monoclinic IGZO (space group P2/m), Ta$_{\mathrm{Ga}}$, Ga and Zn ordered in rows, charge +2, atom: Ga with 4 O at 1.85 to 1.91 Å, 3.3 Å from the defect / HSE06 ΔSCF on r²SCAN geometries (remark: such values missed their lab check, which had only other elements) / Ga 2p binding energy shift with respect to the pristine bulk 0.97 eV